Q: What does DFT-r2SCAN give for a Zn atom (bonded to 5 O; 2.70 Å from the defect) at interstitial H (charge -1; as a hydroxyl; nearest metals Zn at 2.4 Å, Zn at 2.5 Å, Zn at 2.6 Å, Zn at 2.6 Å and Zn at 2.7 Å) in amorphous indium-zinc oxide (1:3 In:Zn) (remark: not checked against measurements; a learned potential made the glass; it may ionize in a larger cell; metals trap two of the electrons, and in HSE06 such forms are almost never as stable as charge +1; without the cell's charged background, about 0.2 eV higher per unit of positive charge; with the core hole its sign may differ)?
A: The initial-state Zn 1s binding-energy shift (relative to its element's mean in the defect-free film) is 0.25 eV and the initial-state Zn 1s binding-energy shift (relative to the same atom without the defect) is 0.05 eV.

Task: estimate the transition-state theory on HSE06-D3(BJ)//r2SCAN+rVV10 result for the reaction [C5H7O2]* + Hf(MeCp)2Me(OMe) → Me* + [C5H7O2]Hf(MeCp)2(OMe) (Hf(MeCp)2Me(OMe) = methoxo(methyl)bis(methylcyclopentadienyl)hafnium) at a full inhibitor layer of acetylacetone (enol) (bound by Hacac + NH2* → C5H7O2* + NH3; 3.4 per nm²), less one molecule per cell, on non-crystalline Si₃N₄ with 4.3 surface NH₂ and 4.3 surface NH per square nanometer (1.16 nm² periodic slab, gas held at 10 Pa) (remark: not checked against measurements; a higher saddle may lie on the way; an unconfirmed saddle; its edge-sharing tetrahedra may be unusually reactive; one patch of a glass that a learned potential made; the slab has a lower form; with estimated vibrations).
Answer: log10 of the net rate per site in s⁻¹, ignoring competing reactions (150 °C) -38.0, log10 of the net rate per site in s⁻¹, ignoring competing reactions (250 °C) -31.8 and log10 of the net rate per site in s⁻¹, ignoring competing reactions (350 °C) -27.5

Task: estimate the r2SCAN-D4/SMD//B3LYP-D4 result for the solution-phase process Si(CH₃)₃(OSi(OH)₃) + HF → SiF(CH₃)₃ + Si(OH)₄ (solvent: water) (non-ionized species at 1 mol·L⁻¹ in pure water, solvent not modeled explicitly) (remark: checked against only a few measurements; the continuum hydrates HF too weakly).
Answer: Gibbs energy of reaction at 25 °C -41.7 kJ/mol

Q: What does ωB97X-D3(BJ) give for the transition state for the gas-phase ligand-exchange reaction Co(CH₂CHCH₂)(CO)₃ + SiH₂Cl₂ → CoCl(CO)₃ + SiH₂ClCH₂CHCH₂ (triplet channel)?
A: The Si-C distance (forming bond) is 2.40 Å and the Si-C Mayer bond order (forming bond) is 0.44.

Task: estimate the transition-state theory on HSE06-D3(BJ)//r2SCAN+rVV10 result for the reaction Si(nPr)(OMe)3 → Si(nPr)(OMe)2* + OMe* (with further changes of bonds; Si(nPr)(OMe)3 = trimethoxy(propyl)silane) on amorphous HfO₂ with 6.7 OH/nm² (1.19 nm² periodic slab, gas held at 10 Pa) (remark: r2SCAN+rVV10 missed its lab check on sticking probabilities; a lower path may exist; one patch of a glass that a learned potential made; other bonds change too; the product can fall back, so it assumes a further step that takes 1 s; with estimated vibrations).
Answer: log10 of the net rate per site in s⁻¹, ignoring competing reactions (150 °C) 0.3, log10 of the net rate per site in s⁻¹, ignoring competing reactions (250 °C) -0.1, log10 of the net rate per site in s⁻¹, ignoring competing reactions (350 °C) -3.1 and log10 of the net rate per site in s⁻¹, ignoring competing reactions (450 °C) -5.3

Q: What does DFT-r2SCAN give for an In atom (bonded to 5 O; 3.38 Å from the defect) at an O vacancy holding one H (charge -1; as H on metal; the missing O was bonded to 2 In and 1 Zn; nearest metals In at 1.8 Å, In at 1.8 Å, Zn at 2.0 Å, Ga at 3.0 Å and Ga at 3.4 Å) in amorphous InGaZnO4 (cooled at 3 K/ps) (remark: such values missed their lab check, which had only other elements; a learned potential made the glass; metals trap two of the electrons, and in HSE06 such forms are almost never as stable as charge +1)?
A: The quadrupole coupling C_Q of ¹¹⁵In is -395 MHz and the field-gradient asymmetry η is 0.57.

Q: What does PBEsol + non-self-consistent spin-orbit coupling on rescaled r2SCAN geometries give for an isolated 1.74 nm thick (112) slab of tetragonal TaP (tantalum monophosphide) (No. 109) (asymmetric slab of 16 atomic layers, Ta-terminated top surface, T = 300 K, transport along [111̄]) (remark: not checked against measurements; functionals differ widely on its moments)?
A: The ballistic conductance per width (Fermi level shifted by -0.2 eV) is 3.14 G₀/nm, the ballistic conductance per width (Fermi level shifted by -0.1 eV) is 3.56 G₀/nm, the ballistic conductance per width (Fermi level shifted by +0.1 eV) is 3.06 G₀/nm and the ballistic conductance per width (Fermi level shifted by +0.2 eV) is 3.30 G₀/nm.

Q: What does HSE06 on r2SCAN+rVV10 geometries give for oxygen-deficient ferroelectric o-phase Hf₀.₂₅Zr₀.₇₅O₂ (Pca2_1), uncompensated, O-site vacancy fraction 6.25% (σ = 0, Zr₂₄Hf₈O₆₀ SQS (one configuration), homogeneous P reversal through Pbcm, O anions traversing the metal planes)?
A: The computed band gap (at the transition state) is 2.05 eV.

Task: estimate the B2GP-PLYP-D3(BJ)//ωB97X-D3(BJ) result for the gas-phase dissociation BCl3(PMe3) → BCl2(PMe3) + Cl (remark: not checked against measurements).
Answer: bond dissociation energy at 0 K 4.64 eV

Q: What does HISS give for a complex of one oxygen vacancy and added NH near the boundary between an amorphous SiO₂ film and the underlying amorphous InGaZnO₄ (atomistic model 2) (within non-crystalline InGaZnO₄, 0.5 Å from interface no. 1) (remark: one site in one model; includes a wider rearrangement of the stack; a lower structure may be missing; the passivant doesn't stay bonded at the defect; not checked against measurements)?
A: The binding energy (positive if bound) relative to a free NH radical (charge +2 before and after) is 1.11 eV.

Task: estimate the rev-vdW-DF2 result for BCl₃ on p(2×1)-O/W(110), 0.5 ML O in threefold hollows (molecularly adsorbed at 0.88 per nm²) (remark: not checked against measurements; at best metastable, as a reacted form is lower in r2SCAN+rVV10).
Answer: adsorption energy (negative if bound) -0.84 eV

Task: estimate the rev-vdW-DF2//r2SCAN+rVV10 result for the reaction RuO4 → RuO3* + O* at a full inhibitor layer of acetylacetone (enol) (bound by Hacac → C5H7O2* + ½ H2; 2.7 per nm²) on pristine Cu(111) (surface cell area 1.48 nm²) (remark: not checked against measurements; the inhibitors move aside, over an unknown barrier).
Answer: transition-state energy (relative to the separated reactants) -2.26 eV, activation barrier (from the adsorbed state) 0.69 eV, shift of the transition-state energy by the inhibitor (inhibited less uninhibited surface, each at its best site) -0.47 eV and reaction energy (from the separated reactants to the adsorbed products) -2.37 eV

Task: estimate the r2SCAN ΔSCF on r2SCAN+rVV10 geometries result for an N atom (in C6H19AlHfN3O2; bonded to 2 C and Hf; one of 3 alike) of the adsorbed product of the step Al-O-H* + Hf(NMe2)4 → Al-O-Hf(NMe2)3* + HNMe2 (earlier: AlMe3 monomer binds at O-H and loses Me as CH4, then H2O replaces the grafted group's Me with OH, releasing CH4 (twice)) on hydroxylated α-cristobalite SiO₂(101) (single silanols, 4.9 OH/nm²) (surface coverage 0.61 nm⁻²) (remark: not checked against measurements; the product may have lower forms).
Answer: core-level N 1s binding-energy shift (relative to N bonded to 2 C and Hf in gaseous Hf(NMe2)4) 0.37 eV, initial-state part of the N 1s shift (relative to N bonded to 2 C and Hf in gaseous Hf(NMe2)4) 0.80 eV and final-state (screening) part of the N 1s shift (relative to N bonded to 2 C and Hf in gaseous Hf(NMe2)4) -0.43 eV

Q: What does harmonic transition-state theory on r2SCAN+rVV10//rev-vdW-DF2 give for the reaction Ni(CH3NC(CH2)NCH3)* → Ni* + CH3NC(CH2)NCH3* on Si-terminated NiSi2(111) (remark: the same calculation in rev-vdW-DF2 missed its lab check on barriers)?
A: The log10 of the forward rate constant in s⁻¹ (200 °C) is 2.9, the log10 of the forward rate constant in s⁻¹ (300 °C) is 4.6, the log10 of the forward rate constant in s⁻¹ (400 °C) is 5.8 and the log10 of the backward rate constant in s⁻¹ (300 °C, per site at unit coverages) is 1.4.

Q: What does ωB97M-V/SMD//B3LYP-D4 with 12 explicit outer waters give for the ligand exchange reaction [Zn(H₂O)₆]²⁺ + N₂H₄ → [Zn(N₂H₄)(H₂O)₅]²⁺ + H₂O in water (ligand, in any protonation state: hydrazine) (remark: this method missed its lab check; the method's mean absolute error on like measurements is 1.8 log units)?
A: The log10 of the binding constant at 25 °C is 1.2 and the standard Gibbs energy of reaction at 25 °C is -6.7 kJ/mol.

Task: estimate the DFT-HSE06 result for a zinc interstitial defect in beta-gallium sesquioxide (chemical potentials referenced to the elemental phases) (remark: a lower state may be missing; not checked against measurements).
Answer: formation energy with Fermi level in mid gap 0.45 eV, most stable charge with Fermi level in mid gap 2 e and formation energy with Fermi level at valence band top (charge +2) -3.77 eV

Q: What does CCSD(T)//ωB97X-D3(BJ) give for gaseous TaCl3(OH) (name: trichloro(hydroxo)tantalum) (remark: not checked against measurements)?
A: The vertical ionization energy is 7.40 eV, the adiabatic ionization energy is 6.69 eV, the vertical electron affinity is 0.85 eV, the adiabatic electron affinity is 1.73 eV and the anion vertical detachment energy is 2.59 eV.

Task: estimate the B3LYP-D4/C-PCM result for the aqueous oxidation of the Si-H bond of SiH(GeH3)2-H (a cluster model of SiGe) by HO2⁻ (3 further explicit waters, etchant at 1 mol/L, multistep oxidation) (remark: this method missed its lab check).
Answer: Gibbs energy rise at 25 °C (between the two points that set ωB97M-V's barrier) 83.4 kJ/mol

Q: What does scalar-relativistic r2SCAN give for a single gas-phase pair of neutral Mn and Hg atoms (Hg → Mn (at rest), vs. E_lab, classical scattering on the repulsive part of V(r), lowest state found) (remark: not checked against measurements)?
A: The nuclear stopping cross section (at 465 eV) is 732 eV Å², the nuclear stopping cross section (at 1395 eV) is 1350 eV Å², the nuclear stopping cross section (at 4651 eV) is 2530 eV Å² and the nuclear stopping cross section (at 13954 eV) is 4190 eV Å².

Q: What does HSE06//r2SCAN+rVV10 give for the reaction OH(surface) + 1/2 Cl2(g) → Cl(surface) + 1/2 O2(g) + 1/2 H2(g) on GaN (0001) face bearing H₂O on one in four first-layer Ga atoms and OH on all the others, once Cl has displaced 8.6 OH/nm² (1.05 nm² supercell) (remark: not checked against measurements; a rebuilt layer, which a real surface needn't reach; the polar slab has an unscreened field; the starting surface has a lower form)?
A: The mean reaction energy (from zero up to this coverage) is 1.37 eV.

Q: What does scalar-relativistic CCSD(T) give for an isolated pair of neutral Mg and Tl atoms (lowest electronic state found, relative to the separate atoms) (remark: not checked against measurements; lacks spin-orbit coupling, which matters here)?
A: The interaction energy (2.6 Å apart) is -0.036 eV and the interaction energy (2.8 Å apart) is -0.190 eV.

Task: estimate the DFT-r2SCAN result for an O atom (neighbours Ga at 1.85 Å (which has 4 O), Ga at 1.86 Å (3 O), In at 2.13 Å (6 O); 2.84 Å from the defect) at an O vacancy (charge +1; the missing O was bonded to 1 Ga and 3 Zn; nearest metals Ga at 1.6 Å, Zn at 2.0 Å, Zn at 2.1 Å, Zn at 2.3 Å and Zn at 3.3 Å) in amorphous In-Ga-Zn oxide (In:Ga:Zn = 1:1:2) (remark: a learned potential made the glass; this form is never the stable one in HSE06).
Answer: net s spin on the atom (in its PAW sphere) 0.004 electrons and net p spin on the atom (in its PAW sphere) 0.047 electrons

Q: What does DFT-PBEsol give for non-polar orthorhombic HfO₂ (space group Pbcn) co-doped with 12.5 cat.% Ga and 12.5 cat.% Nb (cell and ions relaxed to zero stress, single Hf₂₄Ga₄Nb₄O₆₄ SQS cell) (remark: not checked against measurements)?
A: The shortest edge of the pseudocubic cell is 4.854 Å, the middle edge of the pseudocubic cell is 5.130 Å and the longest edge of the pseudocubic cell is 5.674 Å.

Q: What does r2SCAN+rVV10 give for the band of the symmetric N-H stretch of NH2 bonded to two Mo (one mode per cell) at the reacting site after the step NH3 → NH2* + H* (NH3 dissociates at a bond to H) on pristine Mo(110) (1.1 nm² surface cell) (remark: the product may have lower forms)?
A: The mean length of the stretching bonds is 1.016 Å and the Cartesian force constant between the bond's two atoms (along the bond) is 39.7 eV/Å².